Computed values

crystal, space group, system, theory, remark, result, observed
MgMo2O4, Fd-3m, -, r²SCAN+U+rVV10, -, density 5.54 g/cm³; energy above competing phases 6 meV/atom, -
MgGeO2(OH)2, Pm, -, r²SCAN, -, volume 7.9 Å³/atom, -
RbFe2F7, "Pmc21, No. 26", -, r²SCAN+U, -, formation energy -2.75 eV/atom, -
Gd4BiO4Br, "Pmmn, No. 59", -, r²SCAN+rVV10, -, volume 19.7 Å³/atom, -
VMnNi6, "P4/mmm, No. 123", -, r²SCAN+rVV10, -, energy above competing phases 16 meV/atom; states at Fermi level 0.67 per eV per atom, -
V2Mo3Zn8Al7, "I4/mmm, No. 139", -, r²SCAN, -, bulk modulus 141 GPa, -
U4Os7Si6, Im-3m, -, "PET-OMat, Reuss's bound at 300 K (on a structure that the potential relaxed and DFT didn't)", -, Reuss bulk modulus at 300 K by a learned potential 203 GPa, -
EuAlH5, "Immm, No. 71", -, "r²SCAN+U, with Eu²⁺ and U = 5 eV", -, position of the lowest empty 4f level by r2SCAN+U 9.0 eV; position of the highest filled 4f level by r2SCAN+U -1.3 eV, -
U2Pt, "Pnma, No. 62", -, r²SCAN, -, largest atomic moment 1.42 μB; magnetisation 0.00 T; size of the spin polarisation at Fermi level 0.0 %; lead of parallel spins over the best other order -43 meV per magnetic atom, -
Na2SiH6, "P-3m1, No. 164", -, r²SCAN, -, density 1.57 g/cm³; energy above competing phases -6 meV/atom; cohesive energy 2.45 eV/atom, -
Mg2MoO4Br2, Amm2, -, PBE, -, calculated band gap 3.57 eV, -
Bi2O2S, P-3m1, -, r²SCAN+D4, -, formation energy -1.05 eV/atom, -
ScUO4, "R-3m, No. 166", -, PBEsol, the magnetic order is undecided, magnetic moment 0.00 μB/atom, -
NaCaAl4, "F-43m, No. 216", -, isotropic Eliashberg theory in PBEsol, -, superconducting temperature by isotropic Eliashberg theory 4.6 K, -
FeAlO2F2, "I41md, No. 109", -, r²SCAN+rVV10, -, volume 10.1 Å³/atom, -
Ba2LaBiO6, "C2/m, No. 12", -, PBE, -, magnetic moment 0.00 μB/atom, -
Ti3F11, "C2, No. 5", -, r²SCAN+U, -, largest atomic moment 0.70 μB; magnetisation 0.05 T; lead of parallel spins over the best other order 0.0 meV per magnetic atom, -
Cd3GaSb3, "P212121, No. 19", -, r²SCAN+rVV10, -, density 6.19 g/cm³; energy above competing phases 54 meV/atom; cohesive energy 2.25 eV/atom, -
Cs3MgBr4Cl, I4/mcm, -, r²SCAN+rVV10, -, formation energy -2.02 eV/atom, -
TiNb3, P4/mmm, -, PBE, -, density 7.58 g/cm³; energy above competing phases 35 meV/atom; cohesive energy 6.53 eV/atom; states at Fermi level 1.80 per eV per atom, -
LiVO2, I41/amd, "gap: HSE06, wavelength: 589, thickness: 500", "an independent-particle absorption spectrum (r²SCAN+U, shifted to HSE06's gap)", -, calculated height of the onset of absorption above the band gap 0.18 eV; refractive index at 589 nm 2.30; birefringence at 589 nm 0.221, -
Rb2AgVSe4, "Fddd, No. 70", -, PBE, -, density 4.10 g/cm³; cohesive energy 3.35 eV/atom, -
MoN, "P-6m2, No. 187", -, r²SCAN, -, formation energy -0.48 eV/atom, MoN (phase not stated): formation enthalpy = -70 kJ/mol
K3Ag3As2, "I-43m, No. 217", -, HSE06, -, calculated least direct gap 0.94 eV, -